Calculated properties

At the DFT-PBEsol level, CLa2Ru in Immm, No. 71 shows a Poisson's ratio νH in the Hill approximation of 0.310, a speed of sound (longitudinal, polycrystalline) of 3.382 km s⁻¹, a speed of sound (shear waves, polycrystal) of 1.773 km s⁻¹ and an elastic-constant Debye temperature TD of 200.4 K.

According to DFT-HSE06, InAsO4 in I41/amd has a calculated VBM–CBM gap of 3.82 eV.